Simulation summary

Formula  Case  Method  Remark  Result
(CH$_3$)$_3$CNH$_2$(a) → CH$_3$C(CH$_2$)(CH$_3$)NH$_2$(a) + H(a) on Rh(111) precovered with 1.3 hexafluoroacetylacetonato ligands/nm²  1.57 nm² cell, hfac: hexafluoroacetylacetonate  harmonic transition-state theory on optB88-vdW//rev-vdW-DF2  the same calculation in rev-vdW-DF2 missed its lab check on clean surfaces' barriers; may be too fast, as any rise to the separated fragments isn't counted  log10 of the forward rate constant in s⁻¹ at 200 °C 6.5; log10 of the forward rate constant in s⁻¹ at 300 °C 7.7; log10 of the forward rate constant in s⁻¹ at 400 °C 8.5
reaction Ir(acac)(CO)* → Ir(acac)* + CO* on Ir(100)  acac: acetylacetonate  harmonic transition-state theory on rev-vdW-DF2  this method missed its lab check on barriers  log10 of the forward rate constant in s⁻¹ at 200 °C 9.3; log10 of the forward rate constant in s⁻¹ at 300 °C 9.9; log10 of the forward rate constant in s⁻¹ at 400 °C 10.3; log10 of the reverse rate coefficient in s⁻¹ per surface site at 300 °C, for unit coverages of the reacting species 8.0